{"compound": "YInO3", "space_group": "P63cm", "method": "r2SCAN", "ΔEf [eV per atom]": -2.86}